Simulation summary

α-quartz SiO2(10-10) with 7.6 vicinal silanols per nm², reaction O-H* + Si2Cl6 → O-Si(SiCl3)Cl2* + HCl (first ligand exchange; SiCl3 = trichlorosilyl), slab area 1.31 nm² per cell; rev-vdW-DF2//r²SCAN+rVV10 (remark: not checked against measurements); adsorption energy prior to reaction (negative values indicate binding): -0.49 eV; E(separated products) − E(separated reactants): -0.18 eV; reaction energy ΔE at the best site sampled, with reactants and products at infinite separation: -0.23 eV; energy of the adsorbed products relative to the separated reactants, prior to desorption: -0.25 eV; desorption energy E_des of the gaseous product: 0.07 eV